DFT results

| Compound | Space group | Case | Theory | Remark | Substitutional energy [eV] |
|---|---|---|---|---|---|
| In₃Te₄ | R-3m, no. 166 | Cd dopant on an In site (site 1 of 2), 1 in 12 | rVV10 | - | 0.1 |
| Sc₄ZnC₂Bi | P-6m2, no. 187 | Hf dopant on a Sc site (site 2 of 2), 1 in 16 | hybrid DFT (HSE06) | doubtful: it includes the strain energy of another functional's geometry | -0.1 |
| MgIn₈Bi₆ | R-3, no. 148 | Pb dopant on a Bi site, 1 in 12 | r2SCAN+SOC | doubtful: it includes the strain energy of another functional's geometry | 0.0 |
| SnPt₄S₁₀ | P-1, no. 2 | In dopant on a Pt site (site 2 of 2), 1 in 8 | rVV10 | - | 0.4 |
| In₅SnSb₃Te | P1, no. 1 | Ge dopant on an In site (site 5 of 5), 1 in 15 | vdW-DF-C09 | doubtful: it includes the strain energy of another functional's geometry | 1.0 |
| silica | P2₁2₁2₁, no. 19 | Mg dopant on a Si site (site 2 of 2), 1 in 16 | hybrid DFT (HSE06) | doubtful: it includes the strain energy of another functional's geometry | 7.8 |
| LaNiN | P4₂/mmc, no. 131 | Cl dopant on a N site, 1 in 8 | hybrid DFT (HSE06) | - | 1.1 |
| hexagonal GeSb4Te7 | P-3m1 | W substituting for Sb (site 2 of 2), 1 in 16 | r2SCAN+rVV10 | - | 1.5 |
| RbScTe₂ | R3m, no. 160 | S dopant on a Te site (site 2 of 2), 1 in 14 | vdW-DF-cx | doubtful: it includes the strain energy of another functional's geometry | -1.0 |
| zirconium trisulfide | P2₁/m, no. 11 | Co dopant on a S site (site 1 of 3), 1 in 24 | rVV10 | - | 1.8 |
| SrZn2Al6 | P4/mmm | Eu substituting for Sr, 1 in 4 | DFT (r2SCAN) | doubtful: it includes the strain energy of another functional's geometry | -0.4 |
| Li₂CuAsS₄ | I-42m, no. 121 | Ni dopant on a Li site, 1 in 8 | hybrid DFT (HSE06) | doubtful: it includes the strain energy of another functional's geometry | 1.7 |
| thortveitite-type scandium pyrogermanate | C2/m, no. 12 | P dopant on a Ge site, 1 in 6 | PET-OMat-S (machine-learned potential) | - | -1.3 |
| triclinic CuWO4 | P-1 | Nb substituting for W, 1 in 4 | DFT (PBEsol) | not the ground state; doubtful: two programs disagree under PBEsol | -0.5 |
| calcium thiosilicate | Fddd, no. 70 | Y dopant on a Ca site, 1 in 8 | DFT (PBEsol) | - | 0.9 |
| Au₂Cu | I4/mmm, no. 139 | Ga dopant on an Au site, 1 in 18 | PET-MAD-S 1.6 (machine-learned potential) | doubtful: it relaxed to a cell whose proportions differ from the given one's by over 8% | -0.1 |
| TaMoSi | P-62m | Re substituting for Mo, 1 in 9 | DFT (r2SCAN) | - | -0.3 |
| CdHg₄Te₅ | Cm, no. 8 | Ga dopant on a Hg site (site 2 of 2), 1 in 12 | DFT-LDA | doubtful | 0.2 |
| MoZn₆ | Fm-3m, no. 225 | Cu dopant on a Zn site, 1 in 24 | DFT (PBEsol) | - | 0.9 |
| Nb₃V₈Mo | P3m1, no. 156 | Ta dopant on a Nb site (next to 4 Nb and 12 V), 1 in 9 | DFT (PBEsol) | - | -0.2 |
| rock-salt PbSe | Fm-3m | Ta substituting for Pb, 1 in 16 | r2SCAN+rVV10 | doubtful | 2.3 |
| NiCuSn₄ | P4/mmm, no. 123 | Al dopant on a Sn site, 1 in 16 | r2SCAN+SOC | doubtful: it includes the strain energy of another functional's geometry | -0.4 |
| Zn2SiO4 | I-42d | Pb substituting for Zn, 1 in 8 | DFT (PBEsol) | - | 1.6 |
| Be2Sn2P3As | C2 | Si substituting for Sn, 1 in 12 | r2SCAN+SOC | doubtful: it includes the strain energy of another functional's geometry | -0.3 |